| Compound | Space group | Case | Method | Remark | CBM effective mass [m_0] |
|---|---|---|---|---|---|
| Mg3BeS4 | R-3m, No. 166 | - | r²SCAN+D4 | - | 0.39 |
| SrBeAsH | P3m1, No. 156 | - | PBEsol+D3(BJ) | - | 0.75 |
| SrAg2Se2 | P-3m1, No. 164 | - | DFT (PBEsol) | - | 0.07 |
| LiBaBi | P63/mmc, No. 194 | - | r2SCAN meta-GGA | - | 0.36 |
| Na4HCl2Br | P2/m, No. 10 | - | vdW-DF-cx | - | 0.57 |
| Cs2TeCl4IBr | I4mm, No. 107 | - | r²SCAN+D3(BJ)-ATM | - | 0.49 |
| NaLi2SbBr6 | R-3, No. 148 | - | PBEsol+D3(BJ) | - | 0.72 |
| CdSbI | P21/m, No. 11 | - | r²SCAN+D3(BJ) | - | 0.16 |
| BaSrW2O8 | I-4m2 | - | WC | - | 1.07 |
| Mg3PBrI2 | Pm, No. 6 | - | DFT-LDA | - | 0.23 |
| ordered MgTe0.5Se0.5 | P4/nmm, No. 129 | (2+2) SL | r2SCAN meta-GGA | - | 0.27 |
| CuAgB2S4 | I-4, No. 82 | - | DFT (PBEsol) | - | 0.57 |
| Ag2ZnSnS2Se2 | Fmm2 | - | EV93 | - | 0.12 |
| Zn2TiGeO6 | R3 | - | rev-vdW-DF2 | - | 1.54 |
| SiC3O8 | C2, No. 5 | - | HSE06 hybrid DFT | - | 0.73 |
| CsRbBr2F2 | I4mm, No. 107 | - | r²SCAN+D3(BJ) | - | 1.38 |
| ScYAlN3 | P-3m1, No. 164 | - | r2SCAN meta-GGA | - | 0.32 |
| NaLi2O3 | R32, No. 155 | - | HSE06 hybrid DFT | - | 0.69 |
| Na2MgZnSTe2 | Cm, No. 8 | - | r2SCAN meta-GGA | - | 0.21 |
| MgGeZn2S4 | Pmm2, No. 25 | - | DFT (PBEsol) | - | 0.41 |
| InB4P4Sb | I-4 | - | r2SCAN meta-GGA | - | 0.35 |
| NaZnP | P-6m2, No. 187 | - | r2SCAN meta-GGA | doubtful | 0.41 |
| Sc2C3N6 | C2/m, No. 12 | - | DFT (PBEsol) | - | 0.81 |
| NaGaS2 | I4/mcm, No. 140 | - | MS1 | - | 0.27 |